First-principles data

Formula & Symmetry & Case & Functional & Remark & Result \\
\hline
tetragonal Rb2GeF4Br2 & I4/mmm, no. 139 & +1.5% (100) biaxial strain & B3PW91 & - & calculated E_g^dir 5.773 eV \\
rhombohedral ordered MgSe0.5Te0.5 & R-3m, no. 166 & - & DFT-r2SCAN & - & m_h* (harmonic average over directions) 0.348 m0 \\
rhombohedral ordered Cs0.5RbNa1.5Bi & R-3m, no. 166 & - & revTPSS & - & cell volume per atom 45.9 Å^3/atom \\
tetragonal Y3Lu3Ru4In2 & I4/mmm, no. 139 & - & DFT-PBEsol & - & cell volume per atom 20.6 Å^3/atom \\
triclinic CaIn2PbIBr5 & P1, no. 1 & - & DFT-r2SCAN & - & static k value 18.3 \\
monoclinic Li2AlIrO4 & P2/m, no. 10 & +2% (100) biaxial strain & DFT-r2SCAN & - & static k value 22.4 \\
In7AlSb8 & F-43m & - & DFT-PBEsol & - & ΔH_f -0.07 eV atom⁻¹ \\
orthorhombic Hf6Mn3Ni2Ir & Immm, no. 71 & - & DFT (LDA) & doubtful: it includes the strain energy of another functional's geometry & ΔH_f -0.41 eV atom⁻¹ \\
PdIn & Pm-3m & +1% biaxial strain in the (111) plane & DFT-PBEsol & - & cell volume per atom 17.3 Å^3/atom \\
tetragonal FrRb3Se2 & P-4m2, no. 115 & - & DFT-HSE06 & - & cell volume per atom 46.2 Å^3/atom \\
Ca3NiAl3Si2 & P-62m & - & DFT-PBEsol & - & lowest zone-centre optic mode frequency (negative when imaginary) 134.3 1/cm; phonon-limited basal-plane resistivity at 300 K 28.95 μΩ cm; phonon-induced electrical resistivity in the c direction at 300 K 47.76 μΩ cm; electron-phonon mass enhancement parameter λ 0.305; electronic mean free path at T = 300 K 8.432 nm \\
hexagonal RuPd5 & P-62m, no. 189 & +3% [11-20] uniaxial strain & DFT-r2SCAN & - & lowest zone-centre optic mode frequency (negative when imaginary) 91.36 1/cm \\
Nb5Ni & Cmmm & at 5 GPa & DFT-r2SCAN & - & unit-cell parameter a 4.528 Å; lattice parameter b 13.21 Å; unit-cell parameter c 3.275 Å; density 8.870 g/cm^3; mean nearest-neighbour (NN) spacing 2.700 Å; distance from nickel to the closest atom in its first coordination shell 2.698 Å \\
tetragonal Ag2CuNbTe4 & P-42m, no. 111 & - & PET-OMAD-S (machine-learned potential) & - & cell volume per atom 29.2 Å^3/atom \\
trigonal InB5P4As2 & P3m1, no. 156 & - & GFN1-xTB (tight binding) & without LO-TO splitting & top zone-centre optical mode 779 1/cm \\
tetragonal ordered ZnSe0.5S0.5 & P-4m2, no. 115 & 4/4 SL & Stillinger-Weber (force field) & - & cell volume per atom 21.3 Å^3/atom \\
Mo4W5 & P-3m1 & - & PET-OMat-S (machine-learned potential) & without LO-TO splitting & top zone-centre optical mode 241 1/cm \\
hexagonal YPd2In & P63/mmc, no. 194 & external pressure of 9 GPa & DFT-HSE06 & - & lowest zone-centre optic mode frequency (negative when imaginary) 64.85 1/cm \\
monoclinic ordered Sc0.25Ga0.25Al0.5N & Pm, no. 6 & - & HSE06+BSE & - & refractive index n at 589 nm with electron-hole interaction 2.432 \\
MgZn3Se2Te2 & P3m1 & at 8 GPa & DFT-HSE06 & - & calculated E_gap 1.99 eV \\
cubic Li2CaSi & F-43m, no. 216 & - & WC & doubtful: the gap is so narrow that the bands may be inverted & m_e* 0.35 m0 \\
orthorhombic Co3NiCu2In2 & Fmmm, no. 69 & - & PET-OMat-S (machine-learned potential) & - & isotropic shear modulus μ (Hill approximation) 53.91 GPa; modulus of elasticity (Hill average) 142.3 GPa; highest zone-center phonon frequency of the computed cell 256.5 1/cm; Poisson's ratio (Hill) 0.320; aggregate compressional wave velocity V_P 4.714 km/s; transverse acoustic velocity v_T in polycrystalline form 2.425 km/s \\
Y3TiN4 & Cmmm & on the lattice of Y3ZrN4 & DFT-HSE06 & - & calculated E_gap 0.00 eV \\
tetragonal Nb2RuCu & P4/mmm, no. 123 & - & HISS & without LO-TO splitting & top zone-centre optical mode 268 1/cm \\
orthorhombic NbVO5 & Ama2, no. 40 & +3.6% (001) biaxial strain & DFT (LDA) & - & calculated E_g^dir 1.952 eV \\
cubic TaTiFe4 & F-43m, no. 216 & - & DFT-r2SCAN & doubtful & ΔH_f -0.15 eV atom⁻¹ \\
tetragonal Ba2MgTe2F2 & P-4m2, no. 115 & - & DFT-HSE06 & - & lowest zone-centre optic mode frequency (negative when imaginary) 60.50 1/cm \\
orthorhombic CuAuSn8 & C222, no. 21 & - & SevenNet-l3i5 (machine-learned potential) & - & lowest zone-centre optic mode frequency (negative when imaginary) 28.53 1/cm \\
Ti4WRu3 & P4/mmm & - & DFT (LDA) & - & ΔH_f -0.57 eV atom⁻¹ \\
monoclinic Ca2AgCuS4 & C2/m, no. 12 & - & DFT-r2SCAN & - & average distance from the Ca site to its 6 nearest neighbors 2.803 Å \\
cubic GdRu2 & Fd-3m, no. 227 & - & DFT-r2SCAN & not the ground state; doubtful & cell volume per atom 17.8 Å^3/atom \\
monoclinic ordered Sr0.5Ca0.5AlSiO4F & C2, no. 5 & - & DFT-r2SCAN & - & mean clamped-ion dielectric constant 2.787; directionally averaged long-wavelength refractive index 1.669 \\